Simulation summary

compound; space group; case; functional; remark; result
Sc-Hf-Pt-Pd compound ScHfPtPd; F-43m; neutral platinum antisite on the hafnium site, 32-atom cell, from the pure elements; r2SCAN meta-GGA; -; defect formation enthalpy ΔHf -1.1 eV
ruthenium copper oxide (Ru4Cu3O12); Im-3; -; DFT (PBEsol); -; bulk modulus B0 254 GPa
tetradymite-type Sb2SeTe2; -; aluminum substitutional on antimony, 7.14% Al; r2SCAN+rVV10; -; "unit-cell edge length a 4.185 angstrom; c-axis length 30.50 angstrom; doped-site bond distance d_avg, averaged over the 6 nearest neighbours 2.733 angstrom; relative change in volume per atom -0.458 %"
zirconium tin phosphide (Zr5Sn3P); P63/mcm; antimony substitutional on tin, 1 in 12; r2SCAN+rVV10; -; substitutional energy -0.5 eV
lithium copper tantalum selenide (LiCu2TaSe4); P-42m; -; SevenNet-0 (machine-learned potential); -; "elastic modulus C44 4.21 GPa; Voigt-Reuss-Hill Poisson ratio ν_VRH 0.276"
Au-Ag-In compound Au2AgIn2; Pmmn; (010) facet, 9.3 Å film; WC; doubtful: it includes the strain energy of another functional's geometry; surface energy 0.9 J/m^2
Co-Cu-Al compound CoCu6Al; R-3m; -; SevenNet-l3i5 (machine-learned potential); -; lowest optical-branch frequency at the BZ center (negative for an imaginary mode) 82.67 cm⁻¹
ordered Ga0.5Al0.5Se0.5S0.5; P-3m1; nanosheet, 2 layers; r2SCAN+D3(BJ); -; cleavage energy 0.3 J/m^2